Computed values

Crystal, Space group, System, Method, Remark, Result
(001)-oriented LaCrS3 surface, Pnma, 6.5 Å thick layer, DFT-HSE06, -, net magnetization 0.60 μB/atom
K4Ta3BiO12, Im-3m, -, DFT-r2SCAN, -, unit cell dimension a 8.056 Å
(010)-oriented ordered PbS0.2Se0.4Te0.4 surface, C2/m, 4.4 Å thick layer, DFT-HSE06, -, CBM depth below vacuum 3.11 eV
(100)-oriented MoSi2-type Au2Al surface, I4/mmm, 10.0 Å thick layer, DFT-r2SCAN, -, electron work function 4.59 eV
Ge2S3Te, -, sheet, DFT-HSE06, -, electron work function 5.25 eV
(100)-oriented LaPt2B2C surface, I4/mmm, 9.6 Å thick layer, DFT-r2SCAN, -, density of states within about 0.2 eV of the Fermi energy 0.370 states/eV per atom
NbVSb4, Cm, "(010) surface, 3.6 Å film", HISS, -, density of states within about 0.2 eV of the Fermi energy 0.187 states/eV per atom; spin polarization near the Fermi level -12.10 %; maximum atom-resolved spin moment 2.528 μB
(100)-oriented Rh2CoSn surface, I4/mmm, 4.0 Å thick layer, MS1, -, electron work function 4.63 eV
HfNiGe, F-43m, "neutral native Ni interstitial (Ni_i), 24-atom cell, chemical potentials of the pure elements", DFT (LDA), doubtful: it includes the strain energy of another functional's geometry, defect formation energy 0.54 eV
Li4ZrTiO6, C2, -, DFT-PBEsol, -, "Voigt–Reuss–Hill shear modulus 77.91 GPa; Young's modulus (Voigt–Reuss–Hill average) 192.7 GPa; maximum zone-centre phonon frequency ω_max of the modelled cell 711.5 cm-1; energy of mixing ΔE_mix (reference states: Li2TiO3 and Li2ZrO3, both in space group C2/c) 5.562 meV per atom; ν_VRH 0.237; polycrystalline longitudinal sound velocity 7.575 km/s"
(010)-oriented double perovskite Ca2CoTeO6 surface, -, 8.4 Å thick layer, DFT-r2SCAN, -, specific surface energy 1.21 J m⁻²
Ag4ZnIn2, C2/m, "(001) surface, 14.6 Å film", r²SCAN+SOC, -, electron work function 3.99 eV